Formula  Space group  Method  Shear modulus G [GPa]  Young's modulus E [GPa]
ScNi₂Si₂  #139  r²SCAN  67.9  178